{"compound": "As2 Ba6 Pt1", "space_group": "P-1, No. 2", "system": "Co dopant on a Pt site (CoPt), 1/4 substitution", "method": "vdW-DF2", "electronic DOS in a window of about ±0.4 eV centered on the Fermi energy [states/eV per atom]": 0.750}